magnesium copper phosphide (MgCu4P2) (R-3m), uniaxial strain ∥ [11-20]: -2% by DFT (r2SCAN) -> volume per atom 14 Å³ per atom
HgZnSSe (R3m), +3% equibiaxial strain in (0001) by Stillinger-Weber (force field) -> volume per atom 25 Å³ per atom
ZrHf3Si3Ge (Pm) by DFT (PBEsol) -> volume per atom 17 Å³ per atom
Ag2InBi3 (Amm2) by DFT (PBEsol) -> volume per atom 25 Å³ per atom
Pd2Cu3In3 (P-62m) by MACE-MPA-0 (machine-learned potential) (remark: doubtful: it relaxed to a cell whose proportions differ from the given one's by over 8%) -> volume per atom 17 Å³ per atom
Pd-Ni compound PdNi6 (R-3m) by DFT (r2SCAN) -> volume per atom 11 Å³ per atom
Ba-Ca-Au-Cu compound BaCa3Au6Cu2 (R3m) by MACE-MPA-0 (machine-learned potential) -> volume per atom 22 Å³ per atom
tin silicide (Sn3Si2) (R-3m), +1% equibiaxial strain in (0001) by DFT (r2SCAN) -> volume per atom 29 Å³ per atom
InGaPSb (R3m), uniaxial strain ∥ [11-20]: +3% by SevenNet-l3i5+D3(BJ) (machine-learned potential) -> volume per atom 27 Å³ per atom
BFN (P4/mmm), initial space group Cm by MACE-MPA-0 (machine-learned potential) -> volume per atom 14 Å³ per atom
Tl2MgH4 (I4/mmm) by DFT-LDA -> volume per atom 14 Å³ per atom
Ce2CoGe (P21/m) by DFT (PBEsol) -> volume per atom 20 Å³ per atom